Simulation summary

With rigid-ion Morse (force field), we obtain for BaSrCa₂Ti₄O₁₂ in I4/mmm, no. 139 (remark: doubtful: the cell and its end members may not have kept one structure) a mixing enthalpy with respect to P4/mmm BaCaTi₂O₆ and P4/mmm SrCaTi₂O₆ of 2.088 meV atom⁻¹.